Computed values

compound	symmetry	case	method	remark	result
SiC	F-43m	V on Si's site at the C core of the 30° Shockley partial, Burgers vector 1/6⟨112⟩, line along ⟨110⟩, glide plane (111), core structure: glide set, with its core atoms paired along the line, one defect per 12.3 Å of line	r2SCAN	this method missed its lab check in Si	dislocation binding energy with the Fermi level at the middle of the band gap, positive if attractive, defect charge +1 in the bulk and 0 at the dislocation core 0.57 eV; defect–dislocation binding energy for q = +1, positive for attraction 0.43 eV; defect–dislocation binding energy for q = 0, positive for attraction 0.78 eV
zinc-blende GaP	F-43m	vacancy of P next to interstitial H, charge +1, spin 1/2, about Cs symmetry, nucleus: Ga with 4 P at 2.36 Å, 3.86 Å from the atom with the most spin	HSE06	this charge is never the stable one; the isotropic part lacks core polarization	⁶⁹Ga isotropic hyperfine coupling 87.8 MHz; dipolar hyperfine coupling T(⁶⁹Ga) (A∥ = A_iso + 2T) 5.31 MHz
SiH3CH3 on the N(CH3)2-modified NbSi2(10-12) slab (silicon termination, initial N(CH3)2 surface density 3.9 per nm²)	-	1.53 nm² of surface per periodic cell	r²SCAN+rVV10//rev-vdW-DF2	the same calculation in rev-vdW-DF2 missed its lab check on clean surfaces; an adsorbed state may be short-lived	energy of adsorption (negative = exothermic) -0.30 eV
hydroxylated alpha-Al2O3 (0001) surface with 15.3 bridging OH groups per square nanometre	-	reaction O-H* + (O)2HfCl2* → (O)3HfCl* + HCl (later ligand exchange; following O-H* + HfCl4 → O-HfCl3* + HCl and then O-H* + O-HfCl3* → (O)2HfCl2* + HCl; the grafted Hf is bonded to two O and one OH of the surface), cell cross-section 1.37 nm² parallel to the surface	ωB97M-V//r²SCAN+rVV10	r2SCAN+rVV10 missed its lab check on barriers; a lower path may exist; may be largely strain; the path ends above the lowest product, and the step's own rise may be far lower; the saddle may be that of another motion	effective energy barrier including the desorption step (largest climb from any state to any later state) 2.44 eV
reaction Mo(C6H6)2(g) + Si2H6(g) → MoSi2(s) + C6H6(g) + 3 C2H2(g) + 3 H2(g)	-	-	rev-vdW-DF2	this method missed its lab check, putting depositions too far uphill	reaction energy (electronic) 3.75 eV; thermodynamic driving force as ΔG of reaction at 200 °C, each gas at 1 bar 0.02 eV; thermodynamic driving force as ΔG of reaction at 300 °C, each gas at 1 bar -0.68 eV; thermodynamic driving force as ΔG of reaction at 400 °C, each gas at 1 bar -1.38 eV
pseudomorphic Al0.25Ga0.75As on GaAs(001)	-	Al atom (bonded to 1 Ga at 2.39 Å and 3 As at 2.46 to 2.47 Å; bonded to the added Ga; 3.5 Å into the Al0.25Ga0.75As from the interface) at Ga on As's site (charge -2; 5.0 Å into the Al0.25Ga0.75As from the interface) in a stack	PBEsol ΔSCF on HSE06 geometries	atoms' shifts narrowly missed their lab check; one small model of the interface; the alloy is an ordered stand-in; the frozen core made Al's shifts 12% off in test molecules	ΔE_B(Al 2p) with respect to the mean E_B inside the Al0.25Ga0.75As without the defect -1.13 eV; initial-state part of ΔE_B(Al 2p) w.r.t. the mean E_B of interior sites in Al0.25Ga0.75As with the defect absent -1.08 eV; contribution of final-state effects to the aluminum 2p XPS peak shift from the mean position inside the Al0.25Ga0.75As without the defect -0.05 eV
indium zinc oxide (amorphous, 2 In per 1 Zn)	-	O atom (bonded to 4 In at 2.11 to 2.40 Å), pristine, quenched model 5	r²SCAN with semicore states	such values missed their lab check; a learned potential made the glass	oxygen-17 quadrupolar coupling C_Q 2.89 MHz
beta-Ga2O3	C2/m	Re on Ga's site, on the Ga site with 6 O neighbours at a mean 2.00 Å, net spin 0 μB at charge +4 and 1 μB at charge +3, in a metastable form at charge +4	r2SCAN	one charge would lose its carrier to a band	generalised configuration coordinate offset ΔQ between the +4 and +3 charge states 2.08 amu^½ Å; maximum ionic displacement between the +4 and +3 charge states 0.14 angstrom
gallium zinc oxide (amorphous, 1 Ga per 5 Zn)	-	O atom (bonded to 4 Zn; 3.81 Å from the defect) at interstitial H (charge -1; as a hydroxyl; nearest metals Zn at 2.3 Å, Zn at 2.5 Å, Zn at 2.8 Å, Zn at 3.0 Å and Zn at 3.4 Å)	r2SCAN	such values missed their lab check; a learned potential made the glass; metals trap two of the electrons, and in HSE06 such forms are almost never as stable as charge +1; includes a lasting rearrangement of the glass	oxygen-17 quadrupolar coupling C_Q 5.18 MHz; EFG asymmetry parameter η 0.22
amorphous indium gallium zinc oxide with an atomic ratio of In:Ga:Zn = 1:1:2	-	O atom (bonded to 1 In, 1 Ga and 1 Zn; 2.85 Å from the defect) at an O vacancy holding two H (charge 0; as two H on metals; the missing O was bonded to 1 Ga and 2 Zn; nearest metals Ga at 1.9 Å, Zn at 1.9 Å, Zn at 2.1 Å, Zn at 3.1 Å and Ga at 3.3 Å)	r2SCAN	not checked against measurements; a learned potential made the glass; with the core hole its sign may differ	O 1s binding energy shift in the initial-state approximation, relative to the O mean in the pristine film -0.03 eV; O 1s binding energy shift without final-state effects, relative to the same atom in the absence of the defect 0.01 eV
indium gallium oxide (amorphous, 1 In per 1 Ga)	-	O atom (neighbours Ga at 1.86 Å (which has 4 O), In at 2.12 Å (5 O), In at 2.14 Å (5 O); 2.19 Å from the defect) at an O vacancy (charge +2; the missing O was bonded to 1 In and 2 Ga; nearest metals Ga at 1.8 Å, Ga at 2.3 Å, In at 2.5 Å, In at 3.1 Å and In at 3.4 Å)	HSE06 on r²SCAN geometries	such values missed their lab check; a learned potential made the glass	oxygen-17 quadrupolar coupling C_Q 5.50 MHz; EFG asymmetry parameter η 0.60
Zn solute at the Σ9(114)[1-10] STGB in bcc W	-	W substitutional site, 2.0 Å off the boundary plane, 1 solute/0.85 nm²	r2SCAN	this method missed its lab check	energy of the segregated solute minus that of the solute on a substitutional site in bulk W -0.41 eV
amorphous Ga-Zn oxide (Ga:Zn = 1:1)	-	O atom (bonded to 2 Ga and 2 Zn; 2.67 Å from the defect) at interstitial H (charge -1; as H on metal; nearest metals Ga at 1.6 Å, Zn at 2.1 Å, Ga at 2.9 Å, Zn at 3.0 Å and Zn at 3.3 Å)	LAK on r²SCAN geometries	such values missed their lab check; a learned potential made the glass; usually not the lowest form at this charge; the sign means little, as η is near 1	oxygen-17 quadrupolar coupling C_Q -2.98 MHz
gallium zinc oxide (amorphous, 2 Ga per 1 Zn)	-	Ga atom (bonded to 4 O; 2.33 Å from the defect) at interstitial H (charge +1; as a hydroxyl; nearest metals Ga at 2.3 Å, Ga at 2.4 Å, Ga at 2.6 Å, Zn at 2.6 Å and Zn at 3.0 Å)	r2SCAN	not checked against measurements; a learned potential made the glass; without the cell's charged background, about 0.2 eV higher per unit of positive charge; with the core hole its sign may differ	Ga 1s binding energy shift in the initial-state approximation, relative to the Ga mean in the pristine film 0.24 eV; Ga 1s binding energy shift without final-state effects, relative to the same atom in the absence of the defect 0.08 eV
Y-doped AlN in the planar-constrained layered hexagonal phase (25% overall cation substitution, dopants only in every other (0001) plane)	-	Al36Y12N48 supercell, cell shape and volume relaxed to zero stress	LDA	not checked against measurements	relative energy with respect to the wurtzite phase 163.6 meV per formula unit
dissociation of adsorbed CH2C(OH)CHCO into adsorbed CH2C(O)CHCO and H on Pt(111)	-	-	harmonic transition-state theory on rev-vdW-DF2	this method missed its lab check on barriers	base-10 logarithm of the forward reaction rate constant in s⁻¹ at 200 °C 8.1; base-10 logarithm of the forward reaction rate constant in s⁻¹ at 300 °C 9.0; base-10 logarithm of the forward reaction rate constant in s⁻¹ at 400 °C 9.6; base-10 logarithm of the per-site reverse rate constant in s⁻¹ at 300 °C and unit coverages 9.2; common logarithm of the reaction probability per molecule striking the surface from the gas at 300 °C 0.0
reaction TiCpCl3* → TiCl3* + (Cp)* on Si-terminated C54-TiSi2(111) precovered with 13.9 H per nm²	-	1.36 nm² of surface per periodic cell	rev-vdW-DF2	this method missed its lab check on clean surfaces' barriers; the surface itself rearranges; may include a further rebuilding of the surface; the path may rise further; a lower path may have been missed; only an estimate, as no saddle converged	activation energy from the adsorbed reactant 1.97 eV; saddle-point energy with respect to the gaseous reactant 1.39 eV
vapor-phase conversion of HfH2(CH3O)2 and SiH4 into HfH3(CH3O) and SiH3OCH3 by exchange of ligands	-	-	ωB97X-D3(BJ)	-	entropy change of the reaction at 298 K and 1 bar 4.4 J/(mol K); zero-point vibrational energy contribution to the heat of reaction 0.3 kJ/mol
conversion of surface-bound CH3OH to surface-bound CH2OH and one H adatom on Rh(111) with acac preadsorbed at an areal density of 1.9 nm⁻²	-	1.57 nm² cell, acac: acetylacetonate	harmonic transition-state theory on r²SCAN+rVV10//rev-vdW-DF2	the same calculation in rev-vdW-DF2 missed its lab check on clean surfaces' barriers; the barrier may be too high, as the path starts above the reactants' lowest state; any barrier to entering the layer is left out; the slab's lower magnetic state isn't used	base-10 logarithm of the reaction probability per incident gas molecule at 300 °C, if not blocked by the layer -0.7
post-reaction complex for the gas-phase ligand metathesis NbH3F2 + SiH4 → NbH4F + SiH3F	-	2S+1 = 1	ωB97M-V//ωB97X-D3(BJ)	not checked against measurements	enthalpy at 298 K with respect to the infinitely separated reactants 13.4 kJ/mol
(Ba, W) co-doped monoclinic Hf0.5Zr0.5O2 (P21/c) with 6.25% Ba and 6.25% W on the cation sites	-	stress-free, Hf14Zr14Ba2W2O64 SQS supercell, one configuration	HSE06 on r²SCAN+rVV10 geometries	not checked against measurements	energy relative to the polar orthorhombic Pca2_1 phase -54.0 meV per formula unit
hydrogenated amorphous silicon carbide (SiC:H) with 42% H (modelled as Si40C44H60)	-	reaction Si-CH3 + HBr → Si-Br + CH4 of one molecule with one Si-CH3 bond, at one 1.89 Å bond picked as typical, with the attacked Si bonded to 3 C and 1 Si, and the leaving C to 3 H and 1 Si at angles of 107°, 107° and 119° to the bond, with the molecule beside it, before it reacts	r²SCAN+rVV10	the glass is a bond-switching model	interatomic distance from the attacked Si center to the leaving-group C 1.89 angstrom; internuclear distance r between the attacked silicon and the bromine of the attacking molecule 6.91 angstrom; distance between the Br of the molecule and the transferred H 1.45 angstrom; leaving C–transferred H separation 5.65 angstrom
zero-bias MIM junction of FE Hf0.5Zr0.5O2(001) (Pca2_1) with W(110) on both sides	-	8 cation planes thick, ordered alloy, bcc W strained to fit the film, abrupt single-domain model, polarization counted from cubic fluorite, with Hf in place of all the outermost cations at its top interface	PBEsol on r²SCAN+rVV10 geometries	not checked against measurements; such voltages were far off in lab checks, mostly with the wrong sign	built-in voltage (Φ_Bn,top − Φ_Bn,bottom)/q at D = 0 -0.06 V
anatase TiO2	I41/amd	interstitial Zn, in the lowest form on its migration path	r2SCAN	not checked against measurements	relaxation volume of the defect with charge +2, electron chemical potential at the VBM 8.0 Å³; relaxation volume for q = +2, E_F at the CBM 6.9 Å³